DFT results

Calculations on Hf3Si4Ta4Ti [Amm2] (-1% axial strain in the [010] direction) with PBEsol yield a computed band-gap energy of 0.0 eV.